At the BEEF-vdW on rev-vdW-DF2 geometries level, an ordered monolayer of the phosphonic acid C4H11O3P (R-PO(OH)2 → RPO3* + H2, R = butyl) on bare Pt(111) (remark: this kind of calculation missed its lab check) shows an optimal packing density among 3.75, 4.28 and 5 (lowest energy per molecule) of 3.75 molecules/nm².

According to r²SCAN+rVV10 on rev-vdW-DF2 geometries, an ordered monolayer of the thiol C6HF5S (R-SH → RS* + ½ H2, R = pentafluorophenyl) on bare Al(111) (remark: this kind of calculation missed its lab check) has an optimal packing density among 2.9, 3.63 and 4.15 (lowest energy per molecule) of 3.63 molecules/nm².

At the r²SCAN+rVV10 on rev-vdW-DF2 geometries level, an ordered monolayer of the thiol C8H18S (R-SH → RS* + H*, R = octyl, H* on a surface anion) on bare tetragonal SrTiO3(001), TiO2-ended (remark: this kind of calculation missed its lab check; at one density or more, protons moved, so the layer isn't quite the equation's product) shows a preferred areal density based on per-molecule energy (3.3 versus 4.95) of 4.95 molecules/nm².

At the rev-vdW-DF2 level, an ordered monolayer of the amine C12H27N (R-NH2 → RNH2*, R = dodecyl) on clean (10-10) facet of GaN (remark: this kind of calculation missed its lab check; at one density or more, protons moved, so the layer isn't quite the equation's product) shows an optimal packing density among 2.43, 3.04 and 4.06 (lowest energy per molecule) of 3.04 molecules/nm².